Within RPBE ΔSCF on r²SCAN+rVV10 geometries, a surface Rh atom (bonded to 9 Rh, and to I of the adsorbate; 0.1 Å above the adsorbate-free surface's top heavy atom; one of 3 alike) beside reacted HI (split into I (on Rh) and H (on Rh)) on bare Rh(111) (coverage 1.01 per nm²) (remark: its lab check passed, but had no case like this; other products may be lower) is found to have a core-level Rh 3d5/2 binding energy (from the Fermi level, calibrated to one measured line) of 306.87 eV and a core-level Rh 3d5/2 binding-energy shift (relative to the substrate's own line) of -0.35 eV.